First-principles data

Calculations on tetragonal TaTiPt2 intermetallic [P4/mmm] with PBEsol yield a computed E_gap of 0.00 eV.
With LDA, we obtain for tetragonal BiInOS2 [P4/nmm] a computed E_gap of 0.63 eV.
With r2SCAN+SOC, we obtain for rhombohedral SrZrSb2 (strontium zirconium antimonide) [R-3m] a computed E_gap of 0.00 eV.
Calculations on orthorhombic Pb3SnSeTe2S [Pmm2] (biaxial ε_∥ = -0.8%, (001) plane) with evGW0@r2SCAN (remark: doubtful: the cells may differ in a second way, such as a distortion that only some of them made, so their differences needn't come from the stated change) yield a computed E_gap of 0.31 eV.
With LDA, we obtain for orthorhombic silicon diselenide [Ibam] (biaxial ε_∥ = +3%, (001) plane) (remark: doubtful: it relaxed to a cell whose proportions differ from the given one's by over 8%) a computed E_gap of 1.47 eV. As measured, unstrained SiSe2 (phase not stated) has a band gap of 2.4 eV.
Calculations on triclinic TiAu2Ag6 intermetallic [P-1] (with the lattice vectors of MnAu2Ag6) with HSE06 yield a computed E_gap of 0.00 eV.
With HSE06, we obtain for tetragonal Nb2Pb intermetallic [I4/mmm] a computed E_gap of 0.00 eV.
With PBEsol, we obtain for tetragonal LaNd2SnO (lanthanum neodymium tin oxide) [P4/mmm] (biaxial ε_∥ = -2%, (001) plane) a computed E_gap of 0.00 eV.